At the DFT-r2SCAN level, Si on the N site (Si_{N}) in β-trisilicon tetranitride (N site type: 3 × Si at mean 1.73 Å, spin polarization 0 μB at q = +1 and 1 μB at q = 0) (remark: one charge is never the lowest (negative U)) shows a mass-weighted lattice relaxation ΔQ between the +1 and 0 charge states of 3.48 amu^½ Å and a largest atomic displacement between the +1 and 0 charge states of 0.56 Å. According to DFT-r2SCAN, vanadium on the Hf site in baddeleyite-type hafnium(IV) oxide (spin-polarized, total moment 1 μB at charge state 0 and 2 μB at charge state -1) has a mass-weighted lattice relaxation ΔQ between the 0 and -1 charge states of 1.91 amu^½ Å and a largest atomic displacement between the 0 and -1 charge states of 0.12 Å.